r2SCAN+U+rVV10 run on RbTiI3 (space group C2/m) finished: effective mass of electrons = 33.00 mₑ
r2SCAN+rVV10 run on monoclinic In₅Cl₄F₃ (space group C2/m) finished: effective mass of electrons = 0.54 mₑ
r2SCAN+rVV10 run on C8H18O4S4 (space group C2/c) finished: effective mass of electrons = 16.00 mₑ
r2SCAN run on ZnSeO4 (space group Cmcm) finished: effective mass of electrons = 0.40 mₑ